Calculated properties

DFT-HSE06 predicts that N adatom on freestanding monolayer 1T-PtS2 (remark: the same atoms are lower as another defect; such sites, shapes and spins missed their lab check) has a Bader charge of the N atom in charge state 0 of -1.04 e, a net magnetic moment from spin at q = -1 of 0.0 Bohr magnetons, a dNN(N–S), q = -1 of 1.60 Å and a Bader charge of the N atom in charge state -1 of -1.18 e.

DFT-r2SCAN predicts that a N-for-P substitution in tetragonal ordered In0.5Al0.5P [#115] has a Bader charge of the N atom in charge state 0 of -2.01 e and a Bader charge of the N atom in charge state -2 of -2.14 e.